Simulation summary

[r2SCAN on r2SCAN+rVV10 geometries] freestanding (111)-oriented ZrO2 thin film 6 cation layers thick, cut from the ferroelectric orthorhombic Pca2_1 phase, polar axis c, with 1 × (OH⁻ added on the positive face and H⁺ added on the negative face), doped with 1 Si for Zr per 46 Å² cell, dopants in the outermost cation layer at the polarization's positive face (remark: the same calculation in r2SCAN+rVV10 missed its lab check): ΔE_seg of Si from the film centre (favourable if < 0) = -1.350 eV per Si
[one-shot HSE06 on r2SCAN+rVV10 orbitals and geometries] free-standing TiO2(110) thin film (rutile, P42/mnm, 6 cation layers), 1 Si_Ti in a bare 2×1 cell of 38 Å², dopants in the first cation layer (remark: the same calculation in r2SCAN+rVV10 missed its lab check): ΔE_seg of Si from the film centre (favourable if < 0) = -0.139 eV per Si
[one-shot HSE06 on r2SCAN+rVV10 orbitals and geometries] freestanding (111)-oriented Hf0.5Zr0.5O2 thin film 6 cation layers thick, cut from the ferroelectric orthorhombic Pca2_1 phase, polar axis c, Hf and Zr in alternate planes, 1×2 cell, with 2 × (OH⁻ added on the positive face and H⁺ added on the negative face), doped with 1 Si for Hf per 91 Å² cell, dopants in the outermost cation layer at the polarization's negative face (remark: the same calculation in r2SCAN+rVV10 missed its lab check): ΔE_seg of Si from the film centre (favourable if < 0) = -1.664 eV per Si
[LDA on r2SCAN+rVV10 geometries] a free-standing (111) film of 6 cation layers cut from monoclinic (P21/c) HfO2, bare, doped with 1 Si for Hf per 49 Å² cell, dopants in the outermost cation layer (remark: the same calculation in r2SCAN+rVV10 missed its lab check): ΔE_seg of Si from the film centre (favourable if < 0) = -1.616 eV per Si